DFT results

monoclinic hafnium oxide (P2₁/c), substitutional Y impurity at the Hf site adjacent to H in an interstitial position (Y_Hf–Hᵢ), charge -1, spin 1/2, about C1 symmetry, nucleus: Hf with 7 O at 2.05 to 2.23 Å, 3.34 Å from the atom with the most spin
functional: r2SCAN on HSE06 geometries
remark: hardly checked against measurements for such a metal; this charge is never the stable one; the orbital term is left out, and may be large; the isotropic part lacks core polarization
isotropic ¹⁷⁷Hf hyperfine coupling a: 12.4 MHz
axial ¹⁷⁷Hf hyperfine coupling b (A∥ = a + 2b): -0.85 MHz